optB88-vdW predicts that AuCu₂In in I4̄m2 has an enthalpy of formation of 0.0 eV/atom. vdW-DF-C09 gives B₆C in R3̄m an enthalpy of formation of 0.0 eV/atom. r²SCAN gives SSe₃TeZn₅ in Cm (+2% (001) biaxial strain, out-of-plane dimension fixed) (remark: without LO-TO splitting) an ω_max(Γ) of 289 1/cm. HSE06 gives Y2Te3 in R-3c a calculated band gap of 1.9 eV. r²SCAN predicts that Au₄ScSn in F4̄3m has a volume per atom of 20 Å³ per atom. PBEsol predicts that OPtSc₃ in Pm3̄m has a volume per atom of 16 Å³ per atom. PET-OMat-S (machine-learned potential) predicts that ordered Si₀.₃₇₅Ge₀.₆₂₅ in Amm2 has a lowest optical phonon frequency at Γ (imaginary shown as negative) of 65.84 1/cm. PBEsol gives Mg₂S₃Sr in P3̄m1 a harmonic average of the effective mass of holes over crystal directions of 0.463 m_e. PBEsol predicts that AuCuK₂S₂ in C2/m has a calculated band gap of 1.3 eV. r²SCAN predicts that PtZn₃ in P6₃/mmc has a near-Fermi-level density of states (DOS, window half-width ≈ 0.2 eV) of 0.284 states/eV per atom. HSE06 predicts that Au₂InMg₃ in P4/mmm (remark: doubtful: it includes the strain energy of another functional's geometry) has an enthalpy of formation of -0.4 eV/atom. PBEsol predicts that GaScO3 in R3c has a volume per atom of 11 Å³ per atom. PBEsol gives MnNi₅ in Cmmm (+2.25% shear deformation between [100] and [010]) a lowest optical phonon frequency at Γ (imaginary shown as negative) of 192.1 1/cm. RPA@r2SCAN predicts that Ta₄Ti in R3̄m has an enthalpy of formation of 0.0 eV/atom. PBEsol predicts that AlB₂GaP₄ in Amm2 (remark: without LO-TO splitting) has an ω_max(Γ) of 672 1/cm. HSEsol predicts that half-Heusler AuScSn (at 2 gigapascals) has a calculated band gap of 0.3 eV.